Calculated properties

| Crystal | Case | Theory | Remark | Result |
|---|---|---|---|---|
| bare ruthenium(0001) | reaction Hf(NMe2)4 → C8H23HfN4* + H* (by C-H scission; Hf(NMe2)4 = tetrakis(dimethylamido)hafnium) at a full inhibitor layer of ethanol (bound by EtOH → C2H5O* + ½ H2; 5.7 per nm²), less one molecule per cell,, supercell area of 1.57 nm² | r²SCAN+rVV10 | not checked against measurements; an unconfirmed saddle; the inhibitors move aside, over an unknown barrier | transition-state energy (relative to the separated reactants) -0.04 eV; activation barrier (from the adsorbed state) 0.54 eV; shift of the transition-state energy by the inhibitor (inhibited less uninhibited surface, each at its best site) 3.54 eV |
| a-SiO2 (4.1 OH/nm²) | reaction [C2H3O2]* + Ru(dmpd)2 → dmpd* + [C2H3O2]Ru(dmpd) (Ru(dmpd)2 = bis(2,4-dimethylpentadienyl)ruthenium) at a full inhibitor layer of acetic acid (bound by AcOH + OH* → C2H3O2* + H2O; 3.4 per nm²), supercell area of 1.45 nm² | ωB97M-V//r²SCAN+rVV10 | not checked against measurements; a higher saddle may lie on the way; from a constrained structure, not a true saddle; one patch of a glass that a learned potential made; the slab has a lower form | transition-state energy (relative to the separated reactants) 2.65 eV; activation barrier (from the adsorbed state) 3.52 eV |
| amorphous Al2O3 with 7.2 OH per nm² | reaction O-[C3H9Si]* + AlMe2(OiPr) → O-AlMe(OiPr)* + [C3H9Si]Me (AlMe2(OiPr) = isopropoxodimethylaluminium) at a full inhibitor layer of (dimethylamino)trimethylsilane (bound by SiMe3(NMe2) + H* → SiC3H9* + C2H7N; 2.7 per nm²), less one molecule per cell,, 1.11 nm² cell | optB88-vdW//r²SCAN+rVV10 | not checked against measurements; a higher saddle may lie on the way; one patch of a glass that a learned potential made; the slab has a lower form | transition-state energy (relative to the separated reactants) -0.51 eV; activation barrier (from the adsorbed state) 2.02 eV |
| a-Si3N4 surface bearing 4.3 NH2 groups and 4.3 NH groups per nm² | reaction [C6H5S]* + MoO2Cl2 → Cl* + [C6H5S]MoO2Cl at a full inhibitor layer of benzenethiol (bound by PhSH + NH2* → C6H5S* + NH3; 3.4 per nm²), supercell area of 1.16 nm² | optB88-vdW//r²SCAN+rVV10 | not checked against measurements; its edge-sharing tetrahedra may be unusually reactive; one patch of a glass that a learned potential made; the slab has a lower form | transition-state energy (relative to the separated reactants) 0.82 eV; activation barrier (from the adsorbed state) 1.46 eV; reaction energy (from the separated reactants to the adsorbed products) -0.71 eV; reaction energy (from the separated reactants to the separated products) 0.32 eV |
| amorphous HfO2 with 6.7 OH per nm² | reaction O-H* + HfCp2Me2 → O-Hf(C5H5)2Me* + CH4 (HfCp2Me2 = bis(cyclopentadienyl)dimethylhafnium) at a full inhibitor layer of acetylacetone (enol) (bound by Hacac + OH* → C5H7O2* + H2O; 3.3 per nm²), 1.19 nm² cell | r²SCAN+rVV10 | not checked against measurements; a surface atom is drawn up, over an unknown barrier; an unconfirmed saddle; one patch of a glass that a learned potential made | transition-state energy (relative to the separated reactants) 1.79 eV; activation barrier (from the adsorbed state) 2.42 eV; shift of the transition-state energy by the inhibitor (inhibited less uninhibited surface, each at its best site) 2.22 eV |
| bare tungsten(110) | reaction Mo(C6H6)2 → C12H11Mo* + H* (by C-H scission) at a full inhibitor layer of bis(dimethylamino)dimethylsilane (bound by SiMe2(NMe2)2 → SiC4H12N* + C2H6N*; 1.3 per nm²), less one molecule per cell,, supercell area of 1.48 nm² | rev-vdW-DF2//r²SCAN+rVV10 | not checked against measurements; a structure isn't fully relaxed | transition-state energy (relative to the separated reactants) -3.16 eV; shift of the transition-state energy by the inhibitor (inhibited less uninhibited surface, each at its best site) 0.03 eV; reaction energy (from the separated reactants to the adsorbed products) -3.81 eV |
| glassy SiO_x at x = 1.5 (Si44O66 structural model) | reaction Si-O + HF → Si-F + H-O of one molecule with one Si-O bond, one typical 1.63 Å bond, attacked Si coordination: 3 O + 1 Si, leaving O coordination: 2 Si, angle at leaving O: 137° | r²SCAN+rVV10 | barely checked against measurements; the glass is a bond-switching model; probably about 0.2 eV too low, to judge by coupled cluster on molecules | transition-state energy (relative to the free gas and the empty glass) 0.92 eV; activation barrier (from the molecule's lowest state beside the bond) 1.50 eV |
| bare copper(111) | reaction HfCpCl3 → Hf(C5H5)Cl2* + Cl* (HfCpCl3 = trichloro(cyclopentadienyl)hafnium) at a full inhibitor layer of butanethiol (bound by BuSH → C4H9S* + ½ H2; 6.1 per nm²), less one molecule per cell,, supercell area of 1.48 nm² | r²SCAN+rVV10 | not checked against measurements | transition-state energy (relative to the separated reactants) 1.89 eV; activation barrier (from the adsorbed state) 2.46 eV; shift of the transition-state energy by the inhibitor (inhibited less uninhibited surface, each at its best site) 2.97 eV |
| bare molybdenum(110) | reaction MoCl5 → MoCl4* + Cl* at a full inhibitor layer of butylphosphonic acid (bound by BuPO3H2 → PC4H10O3* + ½ H2; 5.9 per nm²), supercell area of 1.54 nm² | r²SCAN+rVV10 | not checked against measurements; from a constrained structure, not a true saddle | transition-state energy (relative to the separated reactants) 5.88 eV |